Calculated properties

SCC-DFTB (tight binding) run on silicon-II (001), 7.2 Å film finished: surface energy = 1.11 J/m² [experimental value: Si (Fd-3m): surface energy = 1.23 J/m² ({111} implied)]
LDA (VWN) run on NiAs-type vanadium phosphide (10-10), 13.6 Å film (remark: doubtful: it includes the strain energy of another functional's geometry) finished: surface energy = 2.04 J/m²
PET-OMat-S+D3(BJ) (machine-learned potential) run on trigonal W2SSe3 (P3m1, trigonal), Br-for-S substitution, 1 in 4 finished: substitution energy = 1.29 eV
GGA-PBEsol run on trigonal ZnMgO2 (11-20) (P3m1, trigonal), 8.2 Å film finished: ionization potential = 5.76 eV
GGA-PBE run on trigonal AlGaP2 (11-20) (P3m1, trigonal), 3.8 Å film finished: surface energy = 0.61 J/m²
LDA run on SnGeSb2Te5 (Cm), (010) surface, 12.4 Å film finished: electron affinity = 4.21 eV
GGA-PBEsol run on In2Al3P2As3 (R3m), (11-20) surface, 6.1 Å film finished: mean distance to the nearest neighbour = 2.421 Å, distance between the film's outermost nuclei = 4.874 Å, shortest distance between two atoms = 2.318 Å
PBE+D3(BJ) run on Si2SeS3 (Cm) finished: mean distance from Se to its 2 nearest neighbours = 2.285 Å, mean distance from S to its 2 nearest neighbours = 2.149 Å
GGA-PBEsol run on cubic germanium(IV) nitride (I-43d, cubic), neutral interstitial Ge, 28-atom cell finished: largest shift of a host atom = 1.101 Å
GGA-PBEsol run on monoclinic Ti3ZrSi3Ge (Pm, monoclinic) finished: density of states within about 0.4 eV of the Fermi level = 0.392 states/eV per atom
MACE-MPA-0 (machine-learned potential) run on hexagonal molybdenum diboride (P63/mmc, hexagonal), S-for-B substitution (site 2 of 3), 1 in 32 finished: substitution energy = 4.40 eV
r²SCAN run on InGaP2 (P3m1), (11-20) surface, 10.0 Å film finished: mean distance to the nearest neighbour = 2.388 Å, distance between the film's outermost nuclei = 8.622 Å, shortest distance between two atoms = 2.298 Å
GGA-PBEsol run on monoclinic Al4Cu3LiO8 (C2, monoclinic), Ge-for-Al substitution (site 1 of 3), 1 in 8 finished: lattice constant a = 7.565 Å, lattice constant b = 7.550 Å, lattice constant c = 6.409 Å, mean distance from the doped site to its 4 nearest neighbours = 1.806 Å, change in volume per atom = 1.654 %
GGA-PBE run on Zn2GeSiN4 (Pc) finished: mean electron mass = 0.25 electron masses
PW91 run on tetragonal ZrHfBa2O6 (P4/mmm, tetragonal), Sr-for-Ba substitution, 1 in 6 (remark: doubtful: it includes the strain energy of another functional's geometry) finished: substitution energy = 0.21 eV
LDA run on orthorhombic PdSr2O3 (010) (Immm, orthorhombic), 7.9 Å film finished: electron affinity = 3.63 eV
PBE+D3 run on GaAl5P6 (P3m1), neutral Al-on-P antisite (site 5 of 6), 36-atom cell, from the pure elements (remark: doubtful: it includes the strain energy of another functional's geometry) finished: defect formation energy = 3.46 eV
PET-OMat-S (machine-learned potential) run on rhombohedral GeBi2Te4 (R3m, rhombohedral) (remark: doubtful: it includes the strain energy of another functional's geometry) finished: energy of formation = -0.17 eV per atom [experimental value: GeBi2Te4 (R-3m): formation enthalpy = -114 kJ/mol]
GGA-PBE run on t-lanthanum niobate (001), 5.9 Å film finished: ionization potential = 6.82 eV
GGA-PBEsol run on cubic niobium monoxide (Pm-3m, cubic), Sb-for-Nb substitution, 8.33% Sb finished: density of states within about 0.4 eV of the Fermi level = 0.396 states/eV per atom
r²SCAN run on cubic GeSn5N8 (F-43m, cubic), Sb-for-Sn substitution (4-fold site), 20% Sb (remark: doubtful) finished: net spin moment of the cell = 0.199 μB, largest spin moment on one atom = 0.038 μB
SevenNet-0 (machine-learned potential) run on hexagonal MoWN2 (P63/mmc, hexagonal), neutral Mo-on-W antisite, 32-atom cell, from the pure elements finished: defect formation energy = -0.47 eV
PET-OMat-S (machine-learned potential) run on trigonal SnSi4C5 (P3m1, trigonal) finished: shear modulus (Hill average) = 154.3 GPa, Young's modulus (Hill average) = 359.4 GPa, elastic constant C11 = 391.5 GPa, elastic constant C12 = 81.12 GPa, elastic constant C13 = 46.17 GPa, elastic constant C33 = 478.9 GPa
GGA-PBE run on C-type yttrium(III) oxide, La-for-Y substitution (site 2 of 2), 1 in 16 finished: substitution energy = 0.63 eV
r2SCAN+rVV10 run on W2HfMoS4Se4 (Pm), sheet, 2 layers finished: theoretical band gap = 0.00 eV
r²SCAN run on NbSiC2, slab model of the (11-20) surface, about 8 Å thick, with W for the outermost Nb finished: work function = 4.57 eV
LDA run on monoclinic Ru2PS2Br (P21, monoclinic), Se-for-Br substitution, 1 in 4 finished: lattice constant a = 5.690 Å, lattice constant b = 5.666 Å, lattice constant c = 5.720 Å, mean distance from the doped site to its 4 nearest neighbours = 2.437 Å, change in volume per atom = -0.772 %
MACE-MPA-0 (machine-learned potential) run on tetragonal dinickel boride (100) (I4/mcm, tetragonal), 5.0 Å film finished: surface energy = 3.06 J/m²
AM05 run on monoclinic W2ZnCdO8 (P2, monoclinic), Nb-for-W substitution (6-fold site), 1 in 4 (remark: doubtful: the moment doesn't fit the electron count, so bands are partly filled on this k-mesh) finished: net spin moment of the cell = 0.794 μB, largest spin moment on one atom = 0.086 μB
GGA-PBE run on CaMn5S6 (C2/m), (100) surface, 16.6 Å film (remark: not the ground state) finished: mean distance to the nearest neighbour = 2.496 Å, distance between the film's outermost nuclei = 15.13 Å, shortest distance between two atoms = 2.344 Å
GGA-PBE run on orthorhombic Ga3As2Sb (010) (Imm2, orthorhombic), 12.6 Å film finished: surface energy = 0.56 J/m²
GGA-PBE run on rhombohedral AlInCdO4 (11-20) (R3m, rhombohedral), 6.7 Å film finished: surface energy = 0.74 J/m²